* HfTaTiN₃ (space group Imm2, orthorhombic): DFT-PBE density ρ 11.56 g/cc, mean distance to the closest neighbouring atom 2.177 angstrom, a 3.117 angstrom, b lattice parameter 4.400 angstrom, unit-cell edge length c 9.414 angstrom, average distance from the Ta site to its 6 nearest neighbors 2.216 angstrom
* SrCaZr₂O₆ (space group P4/mmm, tetragonal): DFT-PBE (remark: without LO-TO splitting) highest Γ-point phonon frequency 775 1/cm
* ordered Hg₀.₃₇₅Zn₀.₆₂₅S (space group Pm, monoclinic), +1% strain applied along the [010] axis: DFT-PBE reciprocal of the direction-averaged inverse hole effective mass 0.354 m0
* BiSeBr (space group Pnma): rVV10 effective mass of electrons 0.29 m0
* B₄N₃P (space group P6̄m2, hexagonal): PBE+D3(BJ) reciprocal of the direction-averaged inverse hole effective mass 0.068 m0, Voigt–Reuss–Hill shear modulus 60.77 GPa, VRH-averaged elastic modulus E 153.3 GPa, C11 618.4 GPa, C12 213.4 GPa
* RbTiSSe (space group Pmm2, orthorhombic): DFT-PBE heat of formation -1.16 eV/atom
* Sr2TiOsS6 (space group I4/m): DFT-PBE density ρ 4.837 g/cc, mean distance to the closest neighbouring atom 2.507 angstrom, a 6.352 angstrom, unit-cell edge length c 10.31 angstrom, average distance from the Os site to its 6 nearest neighbors 2.392 angstrom
* SrAl₂HfO₆ (space group Imm2, orthorhombic): HSE06@PBE calculated band gap 5.94 eV
* HgMn₂SeTe₂ (space group P3m1, trigonal): SevenNet-l3i5 (machine-learned potential) (remark: not the ground state) heat of formation -0.20 eV/atom
* CsCl-type NiAl, -1.6% strain applied along the [001] axis: DFT-PBEsol calculated band gap 0.00 eV [measured: unstrained NiAl (CsCl structure, Pm-3m): band gap = 0 eV (metallic, no gap)]
* ordered Hf₀.₅Ti₀.₅N (space group P6̄m2, hexagonal): PET-OMAD-S (machine-learned potential) Voigt–Reuss–Hill shear modulus 148.8 GPa, VRH-averaged elastic modulus E 370.6 GPa, C11 467.3 GPa, C12 154.5 GPa, C13 105.6 GPa, C33 519.7 GPa
* HfTaO4 (space group Cmmm): TPSS (remark: doubtful: it includes the strain energy of another functional's geometry) heat of formation -3.01 eV/atom